Computed values

* α-RuP4 (space group P21/c), (010) surface, 9.3 Å film: DFT-LDA electron affinity 5.1 eV
* monoclinic Cd5S2SeTe2 (space group Cm), (010) surface plane, 6.5 Å film: HISS+SOC electron affinity 3.6 eV
* Ag2HgGeS2Te2 (space group Fmm2), (110) surface, 6.0 Å film: HSE electron affinity 3.8 eV
* MgO8Sn6Zn, ultrathin sheet: GGA-PBEsol (remark: doubtful) electron affinity 2.6 eV
* Pb4GeSe5 (space group I4), (110) surface, 13.4 Å film: HSE electron affinity 3.2 eV
* monoclinic ClCuSeTe (space group P21/c), ultrathin sheet, 1 layer: MS1 electron affinity 4.0 eV
* tetragonal O5S2Ti2Y2 (space group I4/mmm), (101) surface plane, 7.4 Å film: HSE electron affinity 3.1 eV
* trigonal Cu2P2Th (space group P-3m1), (11-20) surface plane, 4.0 Å film: r²SCAN electron affinity 2.8 eV
* CsH2N, thin (110)-oriented layer, about 10 Å thick (on the ordered crystal's own axes), with Li for the outermost H: HSE electron affinity 1.1 eV
* Fr2MgF4 (space group I4/mmm), (100) surface, 4.2 Å film: HSE electron affinity 1.0 eV
* monoclinic F3GeK (space group P21/m), (010) surface plane, 11.2 Å film: sX-LDA electron affinity 1.8 eV
* tetragonal ordered SrSe0.8Te0.2 (space group I4/m), (001) surface plane, 9.4 Å film: GGA-PBEsol electron affinity 2.4 eV
* Pb4SSe3 (space group C2/m), (010) surface, 4.3 Å film: SCAN electron affinity 3.2 eV
* CoC4N2H4Cl2 (space group Cmmm), sheet, 3 layers: HISS electron affinity 3.9 eV
* tetragonal Cl2I2MgRb2 (space group I4/mmm), (100) surface plane, 7.6 Å film: GGA-PBEsol electron affinity 2.1 eV
* cubic GeMg2, (111) surface plane, 14.7 Å film: PBEsol+D3(BJ) electron affinity 2.9 eV